Relaxed structures from a DFT study of CH2 adsorbed on Si-terminated MnP-type RhSi(011) (axes b < a < c) precovered with 15.2 Si per nm²

They can include metastable forms and reference structures, such as a clean host or a free molecule. Learned potentials proposed many of the starting structures, and made any amorphous part.

A slab (CH2Rh48Si72), relaxed in rev-vdW-DF2 with the first 48 atoms held:
123
Lattice="13.2151 0 0 -5.5688 11.9845 0 0 0 25" pbc="T T F"
Si 12.645 1.027 6
Si 5.431 1.414 6
Si 7.949 4.023 6
Si 0.735 4.41 6
Si 3.253 7.019 6
Si 9.255 7.406 6
Si -1.443 10.016 6
Si 4.559 10.403 6
Rh 10.353 0.718 6.726
Rh 1.421 2.201 6.726
Rh 5.657 3.714 6.726
Rh 9.94 5.197 6.726
Rh 0.961 6.71 6.726
Rh 5.244 8.194 6.726
Rh -3.735 9.707 6.726
Rh 0.548 11.19 6.726
Rh 3.475 0.243 6.992
Rh 7.711 1.756 6.992
Rh -1.221 3.239 6.992
Rh 3.015 4.752 6.992
Rh 7.298 6.235 6.992
Rh -1.681 7.748 6.992
Rh 2.602 9.231 6.992
Rh 6.838 10.744 6.992
Si 3.701 2.543 7.718
Si 9.702 2.93 7.718
Si -0.995 5.539 7.718
Si 5.006 5.926 7.718
Si 7.524 8.535 7.718
Si 0.31 8.922 7.718
Si 2.828 11.531 7.718
Si -4.386 11.918 7.718
Si 0.161 2.173 8.795
Si 6.162 2.559 8.795
Si 8.68 5.169 8.795
Si 1.466 5.556 8.795
Si 3.984 8.165 8.795
Si -3.23 8.552 8.795
Si -0.712 11.161 8.795
Si 5.289 11.548 8.795
Rh 6.848 0.35 9.521
Rh 11.084 1.863 9.521
Rh 2.152 3.346 9.521
Rh 6.388 4.859 9.521
Rh -2.544 6.343 9.521
Rh 1.692 7.856 9.521
Rh 5.975 9.339 9.521
Rh -3.004 10.852 9.521
Rh 4.229 1.401 9.841
Rh 8.441 2.918 9.814
Rh -0.474 4.399 9.78
Rh 3.757 5.912 9.773
Rh 8.048 7.397 9.79
Rh -0.949 8.912 9.802
Rh 3.37 10.417 9.755
Rh 7.587 11.922 9.787
Si 8.25 9.72 10.45
Si 1.041 10.106 10.45
Si 9.086 0.734 10.495
Si 1.945 1.07 10.521
Si 4.434 3.709 10.496
Si 10.46 4.072 10.483
Si -0.289 6.699 10.528
Si 5.751 7.064 10.5
Si 2.208 6.716 11.546
Si 5.666 0.387 11.644
Si 11.658 0.759 11.58
Si 0.943 3.381 11.576
Si 6.932 3.721 11.632
Si 9.431 6.34 11.599
Si 4.784 9.341 11.603
Si -2.439 9.787 11.649
Rh 2.46 9.026 12.072
Rh -1.347 3.098 12.333
Rh 2.946 4.588 12.315
Rh 7.101 6.049 12.339
Rh 6.787 10.521 12.296
Rh -1.755 7.536 12.395
Rh 8.797 8.505 12.426
Rh 3.311 0.083 12.534
Rh 9.188 4.05 12.54
Rh 4.116 11.501 12.458
Rh 0.67 1.112 12.602
Rh 7.639 1.548 12.566
Rh 4.944 2.573 12.608
Rh 0.29 5.565 12.604
Rh 4.481 7.127 12.595
Rh -0.153 10.053 12.572
Si 10.026 1.78 13.294
Si 2.649 2.387 13.331
Si 5.232 4.881 13.329
Si -2.097 5.339 13.252
Si 0.606 7.866 13.347
Si 6.543 8.26 13.317
Si -4.259 10.809 13.299
Si 1.909 11.118 13.33
Si 2.893 8.215 14.254
Si -0.803 1.895 14.445
Si 6.244 1.35 14.533
Si 1.775 4.523 14.49
Si -0.886 11.458 14.488
Si -0.55 4.195 14.729
Si 3.501 6.039 14.798
Si 7.091 6.122 14.774
Si -2.031 7.66 14.846
Si 6.584 10.372 14.752
Si 2.511 0.404 14.928
Si 8.986 4.778 14.888
Si 9.121 8.709 14.882
Si 4.489 11.382 14.933
Si 8.391 2.499 14.959
Si 4.757 2.978 15.178
Si -0.297 9.252 15.192
Si 2.506 10.188 15.434
Si 10.445 1.512 15.844
Si 2.512 2.616 15.869
Si -2.193 5.501 15.886
Si 6.987 8.232 15.886
Si -4.527 10.786 15.893
Si 5.319 5.102 15.983
C 1.041 9.67 16.54
H 1.301 8.76 17.107
H 0.652 10.439 17.225

A slab (CH2Rh48Si72), relaxed in rev-vdW-DF2 with the first 48 atoms held:
123
Lattice="13.2151 0 0 -5.5688 11.9845 0 0 0 25" pbc="T T F"
Si 12.645 1.027 6
Si 5.431 1.414 6
Si 7.949 4.023 6
Si 0.735 4.41 6
Si 3.253 7.019 6
Si 9.255 7.406 6
Si -1.443 10.016 6
Si 4.559 10.403 6
Rh 10.353 0.718 6.726
Rh 1.421 2.201 6.726
Rh 5.657 3.714 6.726
Rh 9.94 5.197 6.726
Rh 0.961 6.71 6.726
Rh 5.244 8.194 6.726
Rh -3.735 9.707 6.726
Rh 0.548 11.19 6.726
Rh 3.475 0.243 6.992
Rh 7.711 1.756 6.992
Rh -1.221 3.239 6.992
Rh 3.015 4.752 6.992
Rh 7.298 6.235 6.992
Rh -1.681 7.748 6.992
Rh 2.602 9.231 6.992
Rh 6.838 10.744 6.992
Si 3.701 2.543 7.718
Si 9.702 2.93 7.718
Si -0.995 5.539 7.718
Si 5.006 5.926 7.718
Si 7.524 8.535 7.718
Si 0.31 8.922 7.718
Si 2.828 11.531 7.718
Si -4.386 11.918 7.718
Si 0.161 2.173 8.795
Si 6.162 2.559 8.795
Si 8.68 5.169 8.795
Si 1.466 5.556 8.795
Si 3.984 8.165 8.795
Si -3.23 8.552 8.795
Si -0.712 11.161 8.795
Si 5.289 11.548 8.795
Rh 6.848 0.35 9.521
Rh 11.084 1.863 9.521
Rh 2.152 3.346 9.521
Rh 6.388 4.859 9.521
Rh -2.544 6.343 9.521
Rh 1.692 7.856 9.521
Rh 5.975 9.339 9.521
Rh -3.004 10.852 9.521
Rh 4.212 1.395 9.826
Rh 8.448 2.939 9.789
Rh -0.483 4.383 9.784
Rh 3.755 5.92 9.764
Rh 8.044 7.398 9.807
Rh -0.941 8.928 9.817
Rh 3.345 10.379 9.771
Rh 7.585 11.924 9.764
Si 9.119 0.731 10.427
Si 1.945 1.055 10.526
Si 4.424 3.716 10.486
Si 10.466 4.07 10.491
Si -0.287 6.692 10.495
Si 5.761 7.055 10.52
Si 8.26 9.724 10.452
Si 1.063 10.068 10.492
Si 5.562 0.38 11.591
Si 11.627 0.779 11.578
Si 0.923 3.351 11.574
Si 6.914 3.777 11.632
Si 9.415 6.372 11.617
Si 2.239 6.744 11.575
Si 4.746 9.301 11.593
Si -2.485 9.814 11.682
Rh 6.735 10.541 12.24
Rh 7.584 1.538 12.27
Rh 2.91 4.545 12.278
Rh 2.45 9.045 12.338
Rh -1.379 3.058 12.421
Rh 7.132 6.068 12.413
Rh -1.783 7.527 12.35
Rh 4.09 11.527 12.403
Rh 9.171 4.067 12.504
Rh 8.771 8.549 12.468
Rh 3.303 0.102 12.618
Rh 0.653 1.112 12.577
Rh 4.941 2.571 12.569
Rh 0.262 5.536 12.569
Rh 4.466 7.067 12.555
Rh -0.191 10.07 12.606
Si 0.516 7.831 13.154
Si 1.838 11.303 13.199
Si 9.851 1.836 13.25
Si 5.224 4.896 13.329
Si -2.109 5.316 13.282
Si 6.449 8.32 13.342
Si 2.646 2.36 13.353
Si -4.325 10.872 13.368
Si 5.581 10.947 14.289
Si 6.597 1.461 14.512
Si -0.665 1.885 14.462
Si 1.888 4.56 14.493
Si -0.545 11.49 14.548
Si -0.442 4.201 14.742
Si 2.403 8.343 14.726
Si 3.531 6.224 14.773
Si -1.952 7.631 14.796
Si 7.268 5.833 14.859
Si -3.991 8.763 14.876
Si 3.314 10.535 14.884
Si 2.877 0.398 15.042
Si 9.139 4.41 14.997
Si 4.875 2.948 15.104
Si -0.088 9.111 15.205
Si 8.944 2.026 15.418
Si 7.128 8.071 15.579
Si 2.657 2.608 15.905
Si 5.307 5.074 15.943
Si -2.125 5.48 15.863
Si -4.14 10.813 15.922
Si 11.062 0.848 16
Si 6.77 10.84 16.367
C 6.391 9.075 17.031
H 5.302 8.91 17.093
H 6.851 8.868 18.009

A slab (CH2Rh48Si72), relaxed in rev-vdW-DF2 with the first 48 atoms held:
123
Lattice="13.2151 0 0 -5.5688 11.9845 0 0 0 25" pbc="T T F"
Si 12.645 1.027 6
Si 5.431 1.414 6
Si 7.949 4.023 6
Si 0.735 4.41 6
Si 3.253 7.019 6
Si 9.255 7.406 6
Si -1.443 10.016 6
Si 4.559 10.403 6
Rh 10.353 0.718 6.726
Rh 1.421 2.201 6.726
Rh 5.657 3.714 6.726
Rh 9.94 5.197 6.726
Rh 0.961 6.71 6.726
Rh 5.244 8.194 6.726
Rh -3.735 9.707 6.726
Rh 0.548 11.19 6.726
Rh 3.475 0.243 6.992
Rh 7.711 1.756 6.992
Rh -1.221 3.239 6.992
Rh 3.015 4.752 6.992
Rh 7.298 6.235 6.992
Rh -1.681 7.748 6.992
Rh 2.602 9.231 6.992
Rh 6.838 10.744 6.992
Si 3.701 2.543 7.718
Si 9.702 2.93 7.718
Si -0.995 5.539 7.718
Si 5.006 5.926 7.718
Si 7.524 8.535 7.718
Si 0.31 8.922 7.718
Si 2.828 11.531 7.718
Si -4.386 11.918 7.718
Si 0.161 2.173 8.795
Si 6.162 2.559 8.795
Si 8.68 5.169 8.795
Si 1.466 5.556 8.795
Si 3.984 8.165 8.795
Si -3.23 8.552 8.795
Si -0.712 11.161 8.795
Si 5.289 11.548 8.795
Rh 6.848 0.35 9.521
Rh 11.084 1.863 9.521
Rh 2.152 3.346 9.521
Rh 6.388 4.859 9.521
Rh -2.544 6.343 9.521
Rh 1.692 7.856 9.521
Rh 5.975 9.339 9.521
Rh -3.004 10.852 9.521
Rh 4.231 1.403 9.839
Rh 8.442 2.908 9.815
Rh -0.473 4.4 9.769
Rh 3.759 5.912 9.773
Rh 8.049 7.399 9.79
Rh -0.944 8.917 9.809
Rh 3.365 10.41 9.757
Rh 7.584 11.923 9.79
Si 9.094 0.713 10.533
Si 1.95 1.069 10.511
Si 4.432 3.708 10.497
Si 10.456 4.073 10.468
Si -0.287 6.697 10.512
Si 5.752 7.072 10.496
Si 8.247 9.722 10.451
Si 1.044 10.108 10.456
Si 2.217 6.717 11.537
Si 5.664 0.384 11.643
Si 11.637 0.75 11.583
Si 0.948 3.378 11.569
Si 6.931 3.718 11.627
Si 9.426 6.342 11.594
Si 4.781 9.365 11.616
Si -2.445 9.794 11.648
Rh 2.452 9.033 12.106
Rh -1.35 3.111 12.292
Rh 2.945 4.586 12.323
Rh 7.097 6.051 12.332
Rh 6.783 10.527 12.309
Rh -1.761 7.533 12.383
Rh 8.801 8.509 12.426
Rh 3.303 0.092 12.531
Rh 9.183 4.056 12.53
Rh 4.113 11.524 12.549
Rh 0.658 1.11 12.572
Rh 7.634 1.553 12.567
Rh 4.943 2.57 12.608
Rh 0.286 5.56 12.582
Rh 4.48 7.13 12.589
Rh -0.173 10.053 12.575
Si -2.098 5.336 13.234
Si 10.036 1.819 13.288
Si 2.644 2.372 13.332
Si 5.233 4.879 13.32
Si 0.589 7.85 13.282
Si 6.542 8.264 13.312
Si -4.261 10.821 13.303
Si 1.924 11.126 13.36
Si 2.896 8.157 14.256
Si -0.789 1.915 14.398
Si 6.252 1.366 14.533
Si 1.768 4.489 14.491
Si -0.863 11.467 14.495
Si -0.55 4.205 14.713
Si 3.488 5.997 14.792
Si 7.085 6.127 14.769
Si -2.015 7.662 14.828
Si 6.564 10.376 14.753
Si 2.542 0.381 14.944
Si 8.987 4.794 14.877
Si 9.136 8.716 14.878
Si 8.406 2.515 14.963
Si 4.493 11.38 15.102
Si 4.755 2.977 15.182
Si -0.261 9.268 15.184
Si 2.059 9.973 15.455
Si 10.498 1.58 15.809
Si 2.513 2.595 15.872
Si -2.185 5.509 15.875
Si 7.001 8.233 15.88
Si -4.531 10.786 15.891
Si 5.32 5.101 15.984
C 3.378 10.665 16.553
H 3.922 9.907 17.134
H 3.086 11.51 17.194
